Task: estimate the HSE06 hybrid DFT result for GdAg2InO4 [#164].
Answer: theoretical least direct gap 2.02 eV